- (010)-oriented 180° domain boundary in polar orthorhombic ZrO2, space group Pca2_1, keeping the tetragonal pattern, polar layers in register, biaxial ε = +1% transverse to the polar axis: LDA on r2SCAN+rVV10 geometries (remark: not checked against measurements) areal energy density of the domain wall 334 mJ/m², barrier to translate the whole wall by one step with each O remaining in its original cation tetrahedron 9.7 mJ/m²
- (110)-oriented 180° domain boundary in polar orthorhombic Hf0.5Zr0.5O2, space group Pca2_1, with the tetragonal pattern kept and the polar layers in register, cations ordered in planes that alternate along c: r2SCAN (remark: not checked against measurements) areal energy density of the domain wall 321.2 mJ/m², barrier to translate the whole wall by one step with each O remaining in its original cation tetrahedron 64.0 mJ/m², change in polarization across the wall, with oxygen staying in its cation tetrahedron 103.7 μC/cm²
- (010)-oriented 180° domain boundary in polar orthorhombic HfO2, space group Pca2_1, with the tetragonal pattern reversed and the polar layers shifted by half a cell, strained across the polar axis by 0% along a and +1.5% along b: r2SCAN (remark: not checked against measurements) areal energy density of the domain wall 304.4 mJ/m², barrier to translate the whole wall by one step with each O remaining in its original cation tetrahedron 524.0 mJ/m², change in polarization across the wall, with oxygen staying in its cation tetrahedron 99.7 μC/cm²